Simulation summary

compound & symmetry & theory & remark & top optical phonon [cm⁻¹] \\
\hline
tetragonal BrClSr & P4/nmm & r2SCAN meta-GGA & without LO-TO splitting & 230 \\
trigonal Be2F5K & P321 & r2SCAN+rVV10 & without LO-TO splitting & 995 \\
triclinic CaS16Si4Sr7 & P1 & r2SCAN meta-GGA & without LO-TO splitting & 564 \\
LiY3SiSe6S & P21 & r2SCAN+rVV10 & without LO-TO splitting & 439 \\